formula & symmetry & system & theory & electron affinity [eV] \\
\hline
cubic perovskite SrSiO3(211) slab & - & outermost layer a half-occupied layer of O, subsurface SrSiO, from the bulk band edges & r2SCAN & 2.52 \\
tetragonal ordered Mg0.25Zn0.75Te(110) slab & I-42m, no. 121 & outermost layer Zn2Te, subsurface Te, from the bulk band edges & HSE06 & 3.44 \\
trigonal Bi4SnTe7(0001) slab & P-3m1, no. 164 & outermost layer Te, subsurface Bi, Te and Sn, from the bulk band edges & r²SCAN+rVV10 & 4.41 \\
arsenopyrite-type RuSbS(010) slab & - & outermost layer SbS, subsurface Ru, from the bulk band edges & HSE06 & 3.92 \\
orthorhombic CsB3O5(011) slab & P2_12_12_1, no. 19 & outermost layer O, subsurface CsB, from the bulk band edges & r2SCAN & 0.48 \\
rhombohedral RhBO3(10-14) slab & R-3c, no. 167 & outermost layer O, subsurface RhBO, from the bulk band edges & r2SCAN & 5.03 \\
monoclinic Ba2MgAl2As4(100) slab & C2/m, no. 12 & outermost layer As, subsurface Al, from the bulk band edges & HSE06 & 3.55 \\
cubic antiperovskite Ca3GeO(210) slab & Pm-3m, no. 221 & outermost layer a half-occupied layer of CaGe, subsurface Ca2O, from the bulk band edges & r2SCAN & 2.41 \\
orthorhombic ordered AgTe0.5S1.5(010) slab & Cmc2_1, no. 36 & outermost layer S, subsurface Te and Ag2S2, from the bulk band edges & HSE06 & 3.60 \\
cubic K3SbSe3(210) slab & P2_13, no. 198 & outermost layer Sb, subsurface K and Se, from the bulk band edges & r²SCAN+rVV10 & 1.87 \\
Ag2HgGeTe4 & I-4 & (112) surface, ending in Te over Ag2HgGe, from the bulk band edges & HSE06 & 5.49 \\
monoclinic C4H8Cl2NpO3(11-1) slab & C2/c, no. 15 & outermost layer Cl (out of HCl), subsurface H, H (out of HCl) and H, from the bulk band edges & HSE06 & 5.49 \\
triclinic Ag2S2O7(001) slab & P-1, no. 2 & outermost layer a half-occupied layer of O, subsurface a half-occupied layer of O and S, from the bulk band edges & HSE06 & 4.41 \\
tetragonal Hf2Pt2InSb(101) slab & I-42d, no. 122 & outermost layer HfSb, subsurface Pt, from the bulk band edges & HSE06 & 3.18 \\
tetragonal ordered ZnSe0.5S0.5(100) slab & P-4m2, no. 115 & outermost layer ZnSe, subsurface ZnS, from the bulk band edges & HSE06 & 3.75 \\
orthorhombic SrCaCrF7(100) slab & Pnma, no. 62 & outermost layer F, subsurface CaF4, from the bulk band edges & HSE06 & 2.11 \\
MgTiIrAl & F-43m & (111) surface, ending in half a plane of Mg over Al, from the bulk band edges & r2SCAN & 2.28 \\
orthorhombic KVO3(100) slab & Pbcm, no. 57 & outermost layer O, subsurface O, V and O, from the bulk band edges & r2SCAN & 5.46 \\
orthorhombic YWB4(211) slab & Pbam, no. 55 & outermost layer YWB4, subsurface YWB4, from the bulk band edges & r2SCAN & 3.99 \\
orthorhombic CoGeTe(010) slab & Pbca, no. 61 & outermost layer Ge, subsurface Co, from the bulk band edges & HSE06 & 4.45 \\
tetragonal CuCr2O4(110) slab & I4_1/amd, no. 141 & outermost layer a half-occupied layer of Cu, subsurface 2 O, from the bulk band edges & r2SCAN & 4.79 \\
orthorhombic Gd2GeO5(100) slab & Pnma, no. 62 & outermost layer Ge, subsurface O, a half-occupied layer of O, a half-occupied layer of O and Gd, from the bulk band edges & HSE06 & 1.74 \\
Sc2GeO5 & C2/c & (100) surface, ending in O over ScO, GeO, ScO, O, O, ScO, GeO, ScO, O, O and ScO, from the bulk band edges & r2SCAN & 1.95 \\
monoclinic PbTiO3(011) slab & P2_1/m, no. 11 & outermost layer Pb, subsurface O, from the bulk band edges & r2SCAN & 2.40 \\
2H-MoSe2(0001) slab & - & outermost layer Se, subsurface Mo, from the bulk band edges & r²SCAN+rVV10 & 4.21 \\
trigonal Ba3Sc2WO9(10-11) slab & P-3m1, no. 164 & outermost layer ScO2, subsurface BaO, from the bulk band edges & r2SCAN & 1.46 \\
orthorhombic ordered Sn0.25Ge0.75Te(010) slab & Pmn2_1, no. 31 & outermost layer Ge, subsurface SnTe4, from the bulk band edges & r²SCAN+rVV10 & 3.73 \\
triclinic Au2Sb3Xe2F19(11-1) slab & P-1, no. 2 & outermost layer F, subsurface F and F, from the bulk band edges & HSE06 & 7.31 \\
MgHgZn2S4 & I-42m & (102) surface, ending in MgHgZn2S4 over MgHgZn2S4, from the bulk band edges & HSE06 & 4.01 \\
triclinic Pd2CrO6(01-1) slab & P-1, no. 2 & outermost layer 3 O, subsurface Pd2Cr, from the bulk band edges & r²SCAN+rVV10 & 7.58 \\
monoclinic KBiP2S7(100) slab & P2_1/c, no. 14 & outermost layer KS2, subsurface S, from the bulk band edges & r²SCAN+rVV10 & 3.09 \\
Na2ZnS2 & Ibam & (110) surface, ending in Na over S, from the bulk band edges & r2SCAN & 0.84 \\